Compound  Space group  System  Functional  Remark  Result
HfZrO4  P21  interstitial Pd, an ordered alloy  r2SCAN meta-GGA  -  Bader charge of the Pd atom in charge state +4 1.36 e; Bader charge of the Pd atom in charge state +3 1.05 e; Bader charge of the Pd atom in charge state +2 0.77 e; Bader charge of the Pd atom in charge state +1 0.46 e; Bader charge of the Pd atom in charge state 0 0.10 e; Bader charge of the Pd atom in charge state -2 -0.75 e
Si vacancy with added 4 H near the interface of pseudomorphic Si0.5Ge0.5 on Si(001)  -  distance from interface 1 into the Si: 3.4 Å  HISS  one site in one model; the defect moves or rebonds away from this site; not checked against measurements  E$_{pass}$ (vs. H$_2$ molecules, E$_F$ at Si$_{0.5}$Ge$_{0.5}$ midgap, exothermic if negative) -3.74 eV
a single Mg adatom at an A step (with a square microfacet) of Ir(111)  -  -  transition-state theory on RPBE with r²SCAN+rVV10's prefactor  the same calculation in r2SCAN+rVV10 missed its lab check on barriers; only a scale, as the barrier is under 3 kT  adatom jump rate per path on the terrace at 250 °C 2.8e+11 s⁻¹; adatom jump rate per path on the terrace at 400 °C 4.8e+11 s⁻¹
amorphous HfO2 on monolayer MoS2  -  O dangling bond (backed by three Hf) (charge +1; 1.5 Å into the amorphous HfO2 from the interface; nearest its centre are O at 0.0 Å, O at 1.5 Å and Hf at 2.2 Å) in a stack  PBEsol on HSE06+D3(BJ) geometries  atoms' shifts narrowly missed their lab check; one small model of the interface; the defect has rebonded away from its first site  defect-induced initial-state ΔE$_B$(O 1s) for one atom at a distance of 3.6 Å from the defect center 0.32 eV; defect-induced initial-state ΔE$_B$(O 1s) for one atom at a distance of 3.7 Å from the defect center 0.21 eV; defect-induced initial-state ΔE$_B$(O 1s) for one atom at a distance of 3.8 Å from the defect center 0.22 eV
Ge(100)-(2×1):H,SH with one of each on every dimer and all SH along the same edge of the row  -  C atom (in C2H5Zn; bonded to 3 H and C) of the adsorbed product of the step S-H* + ZnEt2 → S-ZnEt* + C2H6, adsorption density 0.78 nm⁻²  r²SCAN on r²SCAN+rVV10 geometries  the product may have lower forms  ground-state Bader charge of C 0.10 e; Bader charge on C in the core-hole state, including the charge of the hole -1.06 e; core-hole-induced increase in the adsorbate's Bader electron count (overestimates CT) 0.15
TiAlN$_2$  I4$_1$/amd, No. 141  B diffusing interstitially, on the way B takes a site of N and pushes that atom out, at the highest saddle for diffusion within the (001) plane, B next to 1 N  r2SCAN meta-GGA  -  q$_{Bader}$(B) 0.11 e; QTAIM atomic basin volume of B 7.1 Å3
CH3N(CH3)CH2C(CH3)O adsorbed on Al/Ni-terminated NiAl(110) precovered with 2.4 dmap per nm²  -  1.64 nm² cell, dmap: 1-dimethylamino-2-propoxide  rev-vdW-DF2  the layer has a lower arrangement that the search missed  net atoms-in-molecules (AIM) charge of the adsorbate -0.02 e; adsorption-induced work function change -0.32 eV; highest harmonic wavenumber of the adsorbate 3048 cm-1
C  Fd-3m  vacancy of C next to a vacancy of C, charge -1, spin 1/2, about Cs symmetry, nucleus: C with 3 C at 1.49 to 1.51 Å, 3.04 Å from the atom with the most spin, mean of 2 alike  HSE06 hybrid DFT  may be spin-contaminated  A(¹³C) principal value (smallest in magnitude) -156 MHz; intermediate-magnitude principal value of the ¹³C hyperfine tensor -157 MHz; ¹³C hyperfine tensor eigenvalue with the largest absolute value -326 MHz; core contribution to A$_{iso}$(¹³C) 64.4 MHz